Simulation summary

| formula | system | method | remark | E$_{th}$ (thermochemical, 0 K) [eV] |
|---|---|---|---|---|
| gas-phase ion-pair formation e⁻ + NMe3 → CH2NMe2⁺ + H⁻ + e⁻ | parent molecule: trimethylamine | CCSD(T)//ωB97X-D3(BJ) | not checked against measurements | 8.66 |
| gas-phase ion-pair formation e⁻ + AlMe(SMe) → Al(SMe)⁺ + CH3⁻ + e⁻ | - | r2SCAN-D4//ωB97X-D3(BJ) | not checked against measurements | 9.99 |
| the gas-phase dissociative electron attachment e⁻ + WO(NH2)2 → WO(NH2)⁻ + NH2 | - | r2SCAN-D4//ωB97X-D3(BJ) | not checked against measurements; a ground state's spin is unsure | 3.46 |
| gas-phase dissociative ionization e⁻ + SiCl(OMe) → Si(OMe)⁺ + Cl + 2 e⁻ | - | PBE0-D3(BJ)//ωB97X-D3(BJ) | not checked against measurements | 10.95 |
| formation of the CO⁺/FeCl⁻ ion pair in electron collisions with free FeCl(CO) molecules | - | CCSD(T)//ωB97X-D3(BJ) | not checked against measurements | 13.92 |
| gas-phase dissociative electron attachment e⁻ + c-C4H2F6 → C4H2F5 (SMILES F[C]1CC(F)(F)C1(F)F) + F⁻ | parent molecule: 1,1,2,2,3,3-hexafluorocyclobutane | r2SCAN-D4//ωB97X-D3(BJ) | not checked against measurements | 1.60 |
| reaction WCl$_3$(OH)(g) + e⁻ → WCl$_3$⁺(g) + OH(g) + 2e⁻ | - | B2GP-PLYP-D3(BJ)//ωB97X-D3(BJ) | not checked against measurements; a ground state's spin is unsure | 12.36 |
| the gas-phase dissociative ionization e⁻ + MoOCl(OtBu) → MoO(OtBu)⁺ + Cl + 2 e⁻ | - | r2SCAN-D4//ωB97X-D3(BJ) | not checked against measurements | 11.87 |
| gas-phase dissociative electron attachment e⁻ + Hf(NMe2)2(OMe) → Hf(NMe2)(OMe) + NMe2⁻ | - | B2GP-PLYP-D3(BJ)//ωB97X-D3(BJ) | not checked against measurements | 3.29 |
| gas-phase dissociative ionization e⁻ + Si(OH)2(OMe) → Si(OH)(OMe) + OH⁺ + 2 e⁻ | - | ωB97M-V//ωB97X-D3(BJ) | not checked against measurements | 16.18 |
| reaction FeCl$_2$(CO)$_2$(g) + e⁻ → FeCl$_2$(CO)⁺(g) + CO(g) + 2e⁻ | - | r2SCAN-D4//ωB97X-D3(BJ) | not checked against measurements | 9.90 |
| the gas-phase dissociative ionization e⁻ + InMe(OSiMe3) → In(OSiMe3)⁺ + CH3 + 2 e⁻ | - | r2SCAN-D4//ωB97X-D3(BJ) | not checked against measurements | 8.78 |
| gas-phase dissociative electron attachment e⁻ + AlH(SMe) → AlH⁻ + SMe | - | B2GP-PLYP-D3(BJ)//ωB97X-D3(BJ) | not checked against measurements | 2.30 |
| gas-phase dissociative electron attachment e⁻ + tBuNHNH2 → (CH3)3CNNH2 + H⁻ | parent molecule: tert-butylhydrazine | B2GP-PLYP-D3(BJ)//ωB97X-D3(BJ) | not checked against measurements | 2.79 |
| the gas-phase dissociative electron attachment e⁻ + CF3CH2CHF2 → CHF2CH2 + CF3⁻ | parent molecule: 1,1,1,3,3-pentafluoropropane | ωB97M-V//ωB97X-D3(BJ) | not checked against measurements | 2.47 |
| gas-phase ion-pair formation e⁻ + LiMe → Li⁺ + CH3⁻ + e⁻ | - | r2SCAN-D4//ωB97X-D3(BJ) | not checked against measurements | 7.29 |